First-principles data

| Formula | System | Theory | Remark | Mean energy of the fourth-lowest majority-spin Nb d level in the conduction band (above the valence band edge) [eV] | Bottom of the fourth-lowest majority-spin Nb d level in the conduction band (above the valence band edge) [eV] | Top of the fourth-lowest majority-spin Nb d level in the conduction band (above the valence band edge) [eV] | Filling of the fourth-lowest majority-spin Nb d level in the conduction band [%] | Share on Nb of the fourth-lowest majority-spin Nb d level in the conduction band [%] |
|---|---|---|---|---|---|---|---|---|
| ZnO:Nb (P6₃mc) with [Nb] = 5.9×10²⁰ cm⁻³ (1.39% of Zn sites) | periodic neutral dopants, r2SCAN lattice of the undoped material, dopant site symmetry m, SOC not included | r2SCAN | not checked against measurements; another form is close in energy, and other methods may prefer it | 4.18 | 3.84 | 4.55 | 0.0 | 47 |